Computed values

cubic ZrFeF₆, neutral point defect V_Fe, 32-atom cell / r2SCAN+rVV10 / total spin magnetic moment of the cell: 14 μB / largest on-site spin moment: 4.032 μB
Al₃AgFe₂ in P4/mmm, tetragonal, (101)-oriented surface, 10.9 Å film / PBEsol / surface energy: 1.97 J/m2
HfCu₂Se₂Te in C2/m, monoclinic, (110)-oriented surface, 11.5 Å film / PBEsol / surface energy: 0.60 J/m2
Ag₂CuFr₃Sb₂ in C2/m, monoclinic / HSE06 / mean interatomic distance between silver and its 2 nearest neighbouring atoms: 2.709 Å / mean interatomic distance between copper and its 2 nearest neighbouring atoms: 2.529 Å
YSrO in C2/m, monoclinic, (110)-oriented surface, 7.8 Å film / GAM (remark: doubtful: it includes the strain energy of another functional's geometry) / surface energy: 0.68 J/m2
AlGa₆Mg in P4/mmm, tetragonal, neutral point defect V_Al, 32-atom cell / HISS / near-Fermi-level density of states (DOS, window half-width ≈ 0.4 eV): 0.312 states/eV per atom
CuCo₄Nb in F4̄3m, cubic, neutral point defect Co_Cu, 24-atom cell / PBEsol / near-Fermi-level density of states (DOS, window half-width ≈ 0.4 eV): 1.299 states/eV per atom / electron spin polarization in an energy window around EF: -49.78 % / total spin magnetic moment of the cell: 13.45 μB / largest on-site spin moment: 1.487 μB
GaTiMg₂ in P4/mmm, tetragonal, point defect Ta_Ti, 1 in 8 / r²SCAN / ΔE_sub: 0.79 eV
NaYSSe in R3m, (11-20) surface, 6.0 Å film / HISS (remark: doubtful: it includes the strain energy of another functional's geometry) / surface energy: 0.94 J/m2
TaZr₃Se₈ in R3̄m, rhombohedral, atomically thin sheet, 1 layer / HSE06+D3(BJ) / calculated electronic band gap: 0.00 eV
α-Cs2CdI4 in P21/m, neutral I vacancy (3-fold site), 28-atom cell / DD-r2SCANH (remark: doubtful) / calculated largest spacing between adjacent energy levels near the Fermi level: 2.704 eV
MgZn2SSe2 in I-4m2, (100) surface, 4.0 Å film / PBEsol / calculated lowest direct bandgap: 2.556 eV
Sn₃VS₄Se₄ in P2/m, monoclinic, point defect Bi_S (next to 3 Sn), 1 in 8 / rVV10 / near-Fermi-level density of states (DOS, window half-width ≈ 0.4 eV): 0.334 states/eV per atom / electron spin polarization in an energy window around EF: 22.62 % / total spin magnetic moment of the cell: 1.665 μB / largest on-site spin moment: 1.079 μB
VCr₃InTe₈ in R3m, rhombohedral / vdW-DF2 / near-Fermi-level density of states (DOS, window half-width ≈ 0.4 eV): 0.364 states/eV per atom / electron spin polarization in an energy window around EF: 72.42 % / largest on-site spin moment: 2.897 μB
Al₃TaTi₂ in Cmmm, orthorhombic, (010)-oriented surface, 5.9 Å film / PBEsol+DMFT / largest local d moment surviving at long times in the paramagnet: 0.308 μB / largest instantaneous d-shell magnetic moment: 1.684 μB / quasiparticle mass renormalization: 1.214
NbHf₂CN₂ in I4mm, tetragonal, (110)-oriented surface, 6.7 Å film / HSE06 / calculated electronic band gap: 0.00 eV